Compound, Space group, System, Method, Remark, "Theoretical shear strength from the maximum slope of the γ-surface slip path, with relaxation only perpendicular to the slip plane [GPa]"
SnCo, P6/mmm, "glide by [0001] on the (11-20) slip plane, d = 1.31 Å between the atomic planes on either side of the cut", r2SCAN, not checked against measurements; an electronic state is unsure, 19.03